Calculated properties

crystal & symmetry & system & functional & remark & result \\
\hline
stannite Cu$_2$HgSnSe$_4$ & I$\bar{4}$2m, No. 121 & Mn atom occupying a Cu lattice site, site fraction 1/8 & r2SCAN & doubtful: the moment doesn't fit the electron count, so bands are partly filled on this k-mesh & net spin magnetization integrated over the cell 4.49 Bohr magnetons; highest spin moment of any atom 4.374 Bohr magnetons \\
CoC6N6H8O2 & C2/m & neutral N vacancy (next to 1 C), 46-atom cell & rVV10 & - & net spin magnetization integrated over the cell 5 Bohr magnetons; highest spin moment of any atom 2.577 Bohr magnetons \\
CdZn5S6 & R3 & neutral H interstitial, 24-atom cell & LDA & - & net spin magnetization integrated over the cell 0.995 Bohr magnetons; highest spin moment of any atom 0.315 Bohr magnetons \\
CaMn$_2$As$_2$ & P$\bar{3}$m1, No. 164 & Te atom occupying an As lattice site, site fraction 1/12 & LDA & doubtful & net spin magnetization integrated over the cell 0.050 Bohr magnetons; highest spin moment of any atom 4.297 Bohr magnetons \\
In$_3$AlP$_3$As & Cm, No. 8 & neutral As-site vacancy (site 2 of 2), periodic cell with 32 atoms & PBEsol+D3(BJ) & doubtful: the moment doesn't fit the electron count, so bands are partly filled on this k-mesh & net spin magnetization integrated over the cell 0.768 Bohr magnetons; highest spin moment of any atom 0.053 Bohr magnetons \\
In5AlN6 & P3m1 & neutral In vacancy (site 4 of 5), 36-atom cell & LDA & - & net spin magnetization integrated over the cell 3 Bohr magnetons; highest spin moment of any atom 0.817 Bohr magnetons \\
Sr$_6$N$_2$BiSb & Fm$\bar{3}$m, No. 225 & neutral N-site vacancy, periodic cell with 30 atoms & PBEsol & doubtful & net spin magnetization integrated over the cell 0.178 Bohr magnetons; highest spin moment of any atom 0.004 Bohr magnetons \\
monoclinic double perovskite strontium cobalt tungstate & - & vanadium atom occupying a W lattice site, site fraction 1/4 & r2SCAN & - & net spin magnetization integrated over the cell 13 Bohr magnetons; highest spin moment of any atom 2.843 Bohr magnetons \\
Ge2As2Te5 & P-3m1 & Nb substituting for As, 1 in 8 & r2SCAN50 & - & net spin magnetization integrated over the cell 2 Bohr magnetons; highest spin moment of any atom 1.719 Bohr magnetons \\
L12 Fe$_3$Ge & - & Be atom occupying a Fe lattice site, site fraction 1/24 & r2SCAN & doubtful & net spin magnetization integrated over the cell 61.13 Bohr magnetons \\
CaPb$_2$O$_2$Cl$_2$ & - & Sb atom occupying a Pb lattice site in a sheet, site fraction 1/10 & r2SCAN & - & net spin magnetization integrated over the cell 1 Bohr magnetons; highest spin moment of any atom 0.134 Bohr magnetons \\
Bi$_2$Si$_3$O$_9$ & P6$_3$/m, No. 176 & Fe atom occupying a Si lattice site, site fraction 1/6 & PBEsol & - & net spin magnetization integrated over the cell 4 Bohr magnetons; highest spin moment of any atom 2.833 Bohr magnetons \\
YMoN$_3$ & C2/c, No. 15 & vanadium atom occupying a Mo lattice site, site fraction 1/8 & r2SCAN & - & net spin magnetization integrated over the cell 1 Bohr magnetons; highest spin moment of any atom 0.503 Bohr magnetons \\
epsilon-iron monosilicide & P2$_1$3, No. 198 & Sn atom occupying a Fe lattice site, site fraction 1/16 & r2SCAN & doubtful: the moment doesn't fit the electron count, so bands are partly filled on this k-mesh & net spin magnetization integrated over the cell 10.58 Bohr magnetons; highest spin moment of any atom 1.562 Bohr magnetons \\
SrPb$_3$Ti$_4$O$_{12}$ & Amm2, No. 38 & Sb atom occupying a Pb lattice site (site 1 of 3), site fraction 1/6 & PBEsol & doubtful: the moment doesn't fit the electron count, so bands are partly filled on this k-mesh & net spin magnetization integrated over the cell 0.778 Bohr magnetons; highest spin moment of any atom 0.137 Bohr magnetons \\
ZrTiSe4 & P2/m & Er substituting for Zr, 1 in 4 & HSE06+D3(BJ) & - & net spin magnetization integrated over the cell 2.979 Bohr magnetons; highest spin moment of any atom 2.966 Bohr magnetons \\
barium nickelate & P6$_3$mc, No. 186 & Ta atom occupying a Ni lattice site, site fraction 1/6 & SOGGA & - & net spin magnetization integrated over the cell 1.001 Bohr magnetons; highest spin moment of any atom 0.600 Bohr magnetons \\
Cs$_3$CuF$_6$ & P$\bar{1}$, No. 2 & neutral Cs-site vacancy (8-fold site), periodic cell with 30 atoms & r2SCAN+D4 & - & net spin magnetization integrated over the cell 5 Bohr magnetons; highest spin moment of any atom 1.113 Bohr magnetons \\
Cs$_2$SeF$_2$Cl$_4$ & I4/mmm, No. 139 & S atom occupying a Cl lattice site, site fraction 1/16 & r2SCAN+D3(BJ) & - & net spin magnetization integrated over the cell 1 Bohr magnetons; highest spin moment of any atom 0.583 Bohr magnetons \\
MgZrTa$_2$O$_8$ & P2, No. 3 & neutral antisite Mg on the Ta sublattice (site 2 of 2), periodic cell with 24 atoms & PBEsol & - & net spin magnetization integrated over the cell 3 Bohr magnetons; highest spin moment of any atom 0.569 Bohr magnetons \\
MgV4O10 & P-1 & Mo substituting for V (4-fold site), 1 in 8 & r2SCAN & - & net spin magnetization integrated over the cell 5 Bohr magnetons; highest spin moment of any atom 1.186 Bohr magnetons \\
Mn$_2$V$_3$O$_8$ & C2/m, No. 12 & neutral antisite Mn on the vanadium sublattice (site 1 of 2), periodic cell with 26 atoms & HSE06 & - & net spin magnetization integrated over the cell 28 Bohr magnetons; highest spin moment of any atom 4.554 Bohr magnetons \\
AgCoCl$_3$ & - & neutral Co-site vacancy in a sheet, periodic cell with 20 atoms & r2SCAN+rVV10 & not the ground state & net spin magnetization integrated over the cell 11 Bohr magnetons; highest spin moment of any atom 2.726 Bohr magnetons \\
scheelite-type scandium vanadate & I4$_1$/a, No. 88 & Cu atom occupying a vanadium lattice site, site fraction 1/10 & r2SCANh & - & net spin magnetization integrated over the cell 4 Bohr magnetons; highest spin moment of any atom 0.997 Bohr magnetons \\